Formula  Space group  Method  Theoretical density [g/cm³]  Average nearest-neighbor distance ⟨d_NN⟩ [Å]  Unit-cell parameter a [Å]  Unit-cell parameter b [Å]  c-axis length [Å]  Mean distance d_avg of the 11 nearest atoms from the Au site [Å]
LiZrNbAu  Pmm2  DFT-PBE  8.956  2.696  2.808  4.398  11.65  2.901